PBEsol gives MgTe4V2 (space group C2/m, no. 12) a B0 of 51 GPa.
SOGGA11 predicts that Al6P5As (space group P-4m2) has a B0 of 87 GPa.
PET-OMAD-S (machine-learned potential) predicts that AlAuCu6 (space group P-6m2, no. 187) has a B0 of 147 GPa.
PET-MAD-S 1.6 (machine-learned potential) predicts that Mg2ZnSeTe2 (space group I-4m2) has a B0 of 43 GPa.
PBEsol gives Hf3NZr (space group Pm-3m, no. 221) a B0 of 156 GPa.
PET-OMat-S+D3(BJ) (machine-learned potential) gives P3RbZn4 (space group R-3m, no. 166) a B0 of 55 GPa.
BEEF-vdW gives SrIn2Se4 (space group I422) a B0 of 25 GPa.
PET-MAD-S 1.6 (machine-learned potential) gives Sc4Pd4Ag3Au (space group Imm2) a B0 of 103 GPa.